DFT (r2SCAN) run on monoclinic RbLuP2O7 (P21/c, #14) finished: elastic constant (C44) = 18.6 GPa, elastic constant (C55) = 20.1 GPa, elastic constant (C66) = 54.6 GPa, elastic constant (C15) = 7.5 GPa, elastic constant (C25) = 6.6 GPa, elastic constant (C35) = -4.1 GPa
r2SCAN+rVV10 run on orthorhombic RuOBr2 (Immm, #71) finished: elastic constant (C11) = 409 GPa, elastic constant (C12) = 13.4 GPa, elastic constant (C13) = 9.4 GPa, elastic constant (C22) = 109 GPa, elastic constant (C23) = 27.2 GPa, elastic constant (C33) = 30.7 GPa
DFT (r2SCAN) run on orthorhombic La2PtZn3 (Pmm2, #25) finished: elastic constant (C11) = 78.9 GPa, elastic constant (C12) = 47.2 GPa, elastic constant (C13) = 54.3 GPa, elastic constant (C22) = 121 GPa, elastic constant (C23) = 63.0 GPa, elastic constant (C33) = 123 GPa
DFT (r2SCAN) run on tetragonal VZn3 (P4/mmm, #123) finished: elastic constant (C11) = 170 GPa, elastic constant (C12) = 44.2 GPa, elastic constant (C13) = 87.0 GPa, elastic constant (C33) = 175 GPa, elastic constant (C44) = 98.9 GPa, elastic constant (C66) = 79.4 GPa
DFT (r2SCAN) run on tetragonal Ni2Ge (P4/nmm, #129) finished: elastic constant (C11) = 224 GPa, elastic constant (C12) = 161 GPa, elastic constant (C13) = 134 GPa, elastic constant (C33) = 328 GPa, elastic constant (C44) = 1.5 GPa, elastic constant (C66) = 78.6 GPa
DFT (r2SCAN) run on orthorhombic Cr2CoNi6 (Fmmm, #69) finished: elastic constant (C44) = 135 GPa, elastic constant (C55) = 145 GPa, elastic constant (C66) = 145 GPa
DFT (r2SCAN) run on perovskite GdInO3 finished: elastic constant (C44) = 55.3 GPa, elastic constant (C55) = 63.3 GPa, elastic constant (C66) = 80.7 GPa
DFT (r2SCAN) run on cubic Cr6AlSi (Pm-3, #200) finished: elastic constant (C11) = 258 GPa, elastic constant (C12) = -2.5 GPa, elastic constant (C44) = 118 GPa
DFT (r2SCAN) run on triclinic GeAs2O7 (P-1, #2) finished: elastic constant (C45) = -13.1 GPa, elastic constant (C46) = -6.9 GPa, elastic constant (C56) = 7.3 GPa
r2SCAN+U run on triclinic Fe3(AsO4)2(O2)4 (P1, #1) finished: elastic constant (C24) = -12.4 GPa, elastic constant (C25) = -6.7 GPa, elastic constant (C26) = 4.0 GPa, elastic constant (C34) = -20.2 GPa, elastic constant (C35) = -7.8 GPa, elastic constant (C36) = 0.1 GPa
DFT (r2SCAN) run on triclinic NbVPd (P-1, #2) finished: elastic constant (C44) = 65.0 GPa, elastic constant (C55) = 48.9 GPa, elastic constant (C66) = 38.7 GPa, elastic constant (C14) = -2.4 GPa, elastic constant (C15) = 6.1 GPa, elastic constant (C16) = -0.3 GPa
DFT (r2SCAN) run on monoclinic Sc4GeTe2S (P2/m, #10) finished: elastic constant (C46) = 16.8 GPa
r2SCAN+rVV10 run on monoclinic C7H4BClF3KO (P21/c, #14) finished: elastic constant (C44) = 3.1 GPa, elastic constant (C55) = 1.0 GPa, elastic constant (C66) = 10.4 GPa, elastic constant (C15) = 3.4 GPa, elastic constant (C25) = -0.5 GPa, elastic constant (C35) = -0.8 GPa
DFT (r2SCAN) run on monoclinic KCo5S8 (C2/m, #12) finished: elastic constant (C11) = 150 GPa, elastic constant (C12) = 51.5 GPa, elastic constant (C13) = 45.9 GPa, elastic constant (C22) = 206 GPa, elastic constant (C23) = 56.9 GPa, elastic constant (C33) = 132 GPa
DFT (r2SCAN) run on orthorhombic ordered CaIn0.25Ga0.75 (Pmm2, #25) finished: elastic constant (C44) = 40.8 GPa, elastic constant (C55) = 21.0 GPa, elastic constant (C66) = 42.3 GPa
r2SCAN+U run on rhombohedral Mn3CrO6 (R-3, #148) finished: elastic constant (C11) = 328 GPa, elastic constant (C12) = 127 GPa, elastic constant (C13) = 143 GPa, elastic constant (C33) = 289 GPa, elastic constant (C44) = 104 GPa, elastic constant (C14) = -10.3 GPa
r2SCAN+rVV10 run on monoclinic La6Se5 (C2/m, #12) finished: elastic constant (C46) = 18.5 GPa
DFT (r2SCAN) run on NaCl-type ErAs finished: elastic constant (C11) = 204 GPa, elastic constant (C12) = 26.9 GPa, elastic constant (C44) = 48.5 GPa
DFT (r2SCAN) run on orthorhombic Sr6AgIn5 (Cmmm, #65) finished: elastic constant (C11) = 60.6 GPa, elastic constant (C12) = 6.5 GPa, elastic constant (C13) = 24.4 GPa, elastic constant (C22) = 62.2 GPa, elastic constant (C23) = 23.6 GPa, elastic constant (C33) = 45.7 GPa
DFT (r2SCAN) run on tetragonal LaCoPdAs2 (P4/nmm, #129) finished: elastic constant (C11) = 206 GPa, elastic constant (C12) = 76.6 GPa, elastic constant (C13) = 94.4 GPa, elastic constant (C33) = 212 GPa, elastic constant (C44) = 71.6 GPa, elastic constant (C66) = 46.8 GPa
r2SCAN+U+rVV10 run on triclinic FeSb2F12 (P-1, #2) finished: elastic constant (C24) = -2.8 GPa, elastic constant (C25) = 0.7 GPa, elastic constant (C26) = -3.4 GPa, elastic constant (C34) = 0.2 GPa, elastic constant (C35) = -2.0 GPa, elastic constant (C36) = 0.9 GPa
DFT (r2SCAN) run on monoclinic Ca2Au3Si (Cm, #8) finished: elastic constant (C44) = 32.9 GPa, elastic constant (C55) = 33.4 GPa, elastic constant (C66) = 26.2 GPa, elastic constant (C15) = 8.0 GPa, elastic constant (C25) = 16.1 GPa, elastic constant (C35) = 7.2 GPa
DFT (r2SCAN) run on orthorhombic BaIn2Ga4 (Immm, #71) finished: elastic constant (C11) = 85.6 GPa, elastic constant (C12) = 27.1 GPa, elastic constant (C13) = 27.1 GPa, elastic constant (C22) = 74.5 GPa, elastic constant (C23) = 24.2 GPa, elastic constant (C33) = 123 GPa
r2SCAN+rVV10 run on monoclinic C5H8N10 (P21, #4) finished: elastic constant (C11) = 17.3 GPa, elastic constant (C12) = 11.6 GPa, elastic constant (C13) = 11.9 GPa, elastic constant (C22) = 25.4 GPa, elastic constant (C23) = 19.5 GPa, elastic constant (C33) = 25.8 GPa